Simulation summary

- W solute at the Σ9(114)[1-10] STGB in fcc Rh, A = 1.23 nm² per solute: r2SCAN meta-GGA (remark: this method missed its lab check) segregation energy at the most stable site, relative to a substitutional site in bulk Rh (negative = favorable segregation) -0.18 eV